First-principles data

r2SCAN meta-GGA predicts that Hg3SeTe2 (P3m1, trigonal) has a lattice parameter a of 4.561 angstrom and a c-axis lattice parameter of 22.32 angstrom.
DFT (PBEsol) predicts that substitutional aluminum on the silicon site in NiRh4Si2 (R-3m, rhombohedral) (1 in 8) has an energy of substitution of 0.71 eV.
PET-OMat-S (machine-learned potential) predicts that the (110) surface of MgScIrNi (F-43m) (8.8 Å film) has a surface energy per unit area of 1.45 J/m^2.
PET-OMat-S (machine-learned potential) predicts that InAu3Sb2 (Cmcm, orthorhombic) has a Hill-averaged shear modulus G_H of 13.21 GPa, a Young's modulus (Voigt–Reuss–Hill average) of 37.45 GPa, a maximum zone-centre phonon frequency ω_max of the modelled cell of 162.7 cm-1, a ν (Hill average) of 0.418, a speed of sound (longitudinal, polycrystalline) of 2.926 km/s and a transverse elastic wave velocity in the polycrystal of 1.100 km/s.
rVV10 gives AlAu (Pnma, orthorhombic) a computed band gap of 0.00 eV. Experimentally, AlAu (monoclinic B31, P21/m) has a band gap of 0 eV (metallic, no gap).
HSE06 hybrid DFT predicts that the (010) facet of GaIn3PAs3 (Cm, monoclinic) (4.2 Å film) has an electron affinity of 3.33 eV.
DFT (PBEsol) gives VMnB6 (Cm, monoclinic) a K_0 of 278 GPa.
DFT (PBEsol) gives Sr2PdCuAs4 (Amm2) (remark: doubtful) a DOS within ~0.2 eV of E_F of 0.370 states/eV per atom.
r²SCAN+SOC gives substitutional tin on the tungsten site in WGe2 (tungsten digermanide) (I4/mmm, tetragonal) (1 in 9) a DOS within ~0.4 eV of E_F of 0.291 states/eV per atom.
HSE06 hybrid DFT predicts that the (110) facet of CaBa8 (I4/mmm, tetragonal) (9.0 Å film) (remark: doubtful: it includes the strain energy of another functional's geometry) has a surface energy per unit area of 0.29 J/m^2.
DFT-LDA gives substitutional antimony on the tellurium site (3-fold site) in rhombohedral dibismuth tritelluride (1 in 21) (remark: doubtful: it includes the strain energy of another functional's geometry) an energy of substitution of 0.72 eV.
HSE06 hybrid DFT gives the (10-10) facet of Bi2SbTe (R-3m, rhombohedral) (6.6 Å film) a work function of 4.49 eV.
r²SCAN+D3(BJ)-ATM+SOC gives the (001) facet of KICl2 (potassium iododichloride) (C2/c, monoclinic) (8.7 Å film) a computed minimum direct band gap of 2.738 eV.
r²SCAN+rVV10 predicts that substitutional nickel on the niobium site in 1T-niobium(IV) selenide (1 in 9) has a lattice parameter a of 3.505 angstrom, a c-axis lattice parameter of 6.172 angstrom, a mean dopant-site bond length (CN = 6) of 2.412 angstrom and a relative change in mean atomic volume of -0.819 %.
r2SCAN meta-GGA gives the (010) surface of LuHOSe (P21/m) (3.9 Å film) a surface energy per unit area of 0.55 J/m^2.
HISS gives K3H2F (P-3m1) a computed band gap of 5.18 eV.
r2SCAN meta-GGA gives the (010) surface of V3Cu (Cmmm) (9.7 Å film) a surface energy per unit area of 2.47 J/m^2.
r²SCAN+D4 predicts that the (010) facet of Cu2SiS3 (Imm2, orthorhombic) (10.8 Å film) has an ionization potential of 4.73 eV.
SG4 gives GaInSc4 (Amm2, orthorhombic) a DOS within ~0.4 eV of E_F of 1.184 states/eV per atom.
r2SCAN meta-GGA gives the (10-10) surface of Mg2Pd3Sn (P-3m1) (7.8 Å film) a DOS within ~0.2 eV of E_F of 0.401 states/eV per atom.
DFT (PBEsol) gives Cu3Ba2Se2O2 (I4/mmm, tetragonal) a mean atomic volume of 17.8 Å3/atom.
MACE-MPA-0 (machine-learned potential) predicts that Sn3Ni2IrLa3 (P-62m, hexagonal) (remark: without LO-TO splitting) has a highest optical phonon frequency at Γ of 161 cm-1.
r2SCAN meta-GGA predicts that SnPd5P (P4/mmm, tetragonal) has a lattice parameter a of 3.959 angstrom and a c-axis lattice parameter of 6.964 angstrom.
HSE12s gives Bi2AlGa (R3m, rhombohedral) a DOS within ~0.4 eV of E_F of 0.050 states/eV per atom.